DFT results

SiF on Si-terminated Mo5Si3(110) was studied in rev-vdW-DF2 (remark: this method missed its lab check), where its formation energy (against HF(g), SiH4(g) and H2(g)) equals -1.66 eV.
Within r2SCAN, a Zn atom (bonded to 5 O; 3.61 Å from the defect) at an O vacancy holding two H (charge 0; as two H on metals; the missing O was bonded to 2 In, 1 Ga and 1 Zn; nearest metals In at 1.6 Å, Ga at 1.8 Å, Zn at 2.7 Å, In at 3.3 Å and Ga at 3.8 Å) in In-Ga-Zn oxide (amorphous, 1:3:2 metal atomic ratio) (remark: not checked against measurements; a learned potential made the glass; the structure isn't a minimum in HSE06; includes a lasting rearrangement of the glass; with the core hole its sign may differ) is found to have an initial-state Zn 1s binding-energy shift (relative to its element's mean in the defect-free film) of -0.61 eV and an initial-state Zn 1s binding-energy shift (relative to the same atom without the defect) of 0.07 eV.